{"compound": "In4PtSc5", "space_group": "No. 123", "method": "r2SCAN", "mean Bader charge (Sc) [e]": 1.37, "mean Bader charge (Pt) [e]": -1.92, "mean Bader charge (In) [e]": -1.24}
{"compound": "PtRh6Ni2La3", "space_group": "No. 166", "method": "r2SCAN", "states at the Fermi level [per eV per atom]": 0.59}
{"compound": "Cs2RhCl2F4", "space_group": "I4/mmm", "method": "r2SCAN", "other spins edge below the valence band top [eV]": 0.21, "other spins edge above the conduction band bottom [eV]": 1.50}
{"compound": "ReCl3", "space_group": "No. 166", "method": "r2SCAN+rVV10", "bulk modulus [GPa]": 16}